Zn5S2Se2Te [R3m]
functional: PET-MAD-S 1.6 (machine-learned potential)
ΔEf: -0.83 eV/atom

BaK2S2 [P-3m1]
functional: PBE
ΔEf: -1.43 eV/atom

AgCuTa2S6 [Cmmm]
functional: PBEsol
ΔEf: -0.41 eV/atom

ScTaO4 [P-4m2]
functional: r2SCAN
ΔEf: -3.34 eV/atom

Ti3Mo2Cu5 [P3m1]
functional: PBEsol
ΔEf: 0.16 eV/atom

Sn2AlTaO6 [P4/mmm]
functional: PBE
ΔEf: -2.13 eV/atom

Mg2CuZnO4 [R3m]
functional: SevenNet-l3i5 (machine-learned potential)
ΔEf: -1.74 eV/atom

C11Si [Cm]
functional: rev-vdW-DF2
remark: doubtful: it includes the strain energy of another functional's geometry
ΔEf: 0.29 eV/atom